{"formula": "interstitial O at the asymmetric 35.4° grain boundary (1 -4 1)/(-11 -4 5) (Σ27) in fcc Rh", "case": "site ranked 132 of 146 from the most stable by a learned potential, 1.09 solute atoms per nm²", "xc": "r²SCAN", "remark": "not checked against measurements", "segregation energy from its most stable site in bulk Rh (negative if bound) [eV]": -0.10}